Simulation summary

La3Mg2Be2Si4 (Pmmm) / r2SCAN / phonon-limited resistivity at 300 K along the most conductive direction (r2SCAN) 41.32 uOhm cm / maximum-to-minimum directional resistivity ratio from the r²SCAN functional 1.61 / Ziman resistivity ρe-ph at T = 77 K (r²SCAN) 5.38 uOhm cm / temperature coefficient of the phonon-limited resistivity at 300 K 0.40 % per K / Drude relaxation time at 300 K (r2SCAN) 10.7 fs / r2SCAN plasma frequency 2.96 eV
NaAl₅Ge (Cmcm, orthorhombic) / r²SCAN+rVV10, from the Fermi surface / average Drude plasma frequency 6.88 eV
LaCoC (P4₂/mmc, tetragonal) / r2SCAN / average volume per atom 17.6 Å3/atom
In₂ZrBr₆ (R3̄, rhombohedral) / an independent-particle absorption spectrum (r²SCAN+rVV10, shifted to HSE06's gap) / birefringence Δn at 589 nm 0.155 / RI at 589 nm 2.41 / computed offset of the absorption edge above Eg 0.18 eV